DFT results

## O-vacancy defect near the interface between HfSiO4 and Si(001), 7.4 Angstrom into the amorphous HfSiO4 layer from interface 2, the lower Si(001) surface facing HfSiO4, site bonded to 1 Hf + 1 Si
HISS results
remark: one site in one model; a metastable level in HSE06; the same calculation in HSE06 missed its lab check
+1/0 CTL with respect to the VBM of Si: 0.25 eV

## O-vacancy defect near the interface between SiO2 and Si(001), 5.3 Å from interface 1 on the amorphous SiO2 side
DFT-HSE06 results
remark: one site in one model; one charge is only metastable; this method missed its lab check
+2/0 CTL with respect to the VBM of Si: -1.60 eV
+1/0 CTL with respect to the VBM of Si: -3.20 eV

## missing oxygen atom with 2 added hydrogen atoms near the Si(001)/Si4O5N2 interface, 0.3 Å from interface 1 on the amorphous Si4O5N2 side
HISS results
remark: one site in one model; one charge is only metastable; its depth differs with its charge; the same calculation in HSE06 missed its lab check
+1/0 CTL with respect to the VBM of Si: -0.78 eV